DFT results

When Ba₂FeTaO₆ (No. 225) (P4/mmm order with 100% unlike pairs) is calculated with DFT-PBEsol (remark: not the ground state), the net spin moment is 0.5 Bohr magnetons per atom.
We ran DFT-PBEsol on FePd₂Se₂ (No. 72) (-2.4% uniaxial strain along [010]) and found that its net spin moment is 0.0 Bohr magnetons per atom.